DFT results

cubic Cu7Si (Fm-3m, cubic) | r2SCAN | unscreened Drude ħω_p 6.15 eV | plasmonic quality factor −ε_1/ε_2 at 633 nm 0.96 | α_s (opaque sample) 24 % | visible light transmission (VLT) through a 10 nm film 29 % | average interband ε₂ between 800 and 2500 nm 51
YMg12 (I4/mmm) | r2SCAN | unscreened Drude ħω_p 4.55 eV | minimum unscreened ħω_p over polarizations 4.05 eV | lowest plasmon energy 10.91 eV | plasmonic quality factor −ε_1/ε_2 at 633 nm 1.2 | α_s (opaque sample) 21 % | visible light transmission (VLT) through a 10 nm film 18 %
monoclinic Cu2LaSn2 (C2/m, monoclinic) | r2SCAN | unscreened Drude ħω_p 4.62 eV | minimum unscreened ħω_p over polarizations 3.97 eV | lowest plasmon energy 13.00 eV | α_s (opaque sample) 45 % | visible light transmission (VLT) through a 10 nm film 23 % | width of the photon-energy range with hyperbolic dispersion 0.00 eV
tetragonal MnRu2V (P4/mmm, tetragonal) | r2SCAN | unscreened Drude ħω_p 4.43 eV | minimum unscreened ħω_p over polarizations 4.32 eV | lowest plasmon energy 10.23 eV | α_s (opaque sample) 35 % | visible light transmission (VLT) through a 10 nm film 9 % | width of the photon-energy range with hyperbolic dispersion 0.00 eV
tetragonal PdRh2Y4 (I-42d, tetragonal) | r2SCAN | unscreened Drude ħω_p 2.27 eV | minimum unscreened ħω_p over polarizations 2.18 eV | lowest plasmon energy 10.83 eV | α_s (opaque sample) 43 % | visible light transmission (VLT) through a 10 nm film 22 % | width of the photon-energy range with hyperbolic dispersion 0.00 eV
tetragonal AlCuNiZn (P4mm, tetragonal) | r2SCAN | unscreened Drude ħω_p 7.59 eV | lowest plasmon energy 16.05 eV | plasmonic quality factor −ε_1/ε_2 at 633 nm 0.68 | α_s (opaque sample) 31 % | visible light transmission (VLT) through a 10 nm film 46 % | width of the photon-energy range with hyperbolic dispersion 0.00 eV
hexagonal CoSc3Sn (P6_3/mmc, hexagonal) | r2SCAN | unscreened Drude ħω_p 2.32 eV | minimum unscreened ħω_p over polarizations 1.84 eV | lowest plasmon energy 13.23 eV | α_s (opaque sample) 46 % | visible light transmission (VLT) through a 10 nm film 20 % | width of the photon-energy range with hyperbolic dispersion 0.00 eV
CaAg6Ga2 (P4/mmm) | r2SCAN | unscreened Drude ħω_p 6.00 eV | minimum unscreened ħω_p over polarizations 5.12 eV | lowest plasmon energy 7.84 eV | plasmonic quality factor −ε_1/ε_2 at 633 nm 1.7 | α_s (opaque sample) 21 % | visible light transmission (VLT) through a 10 nm film 37 %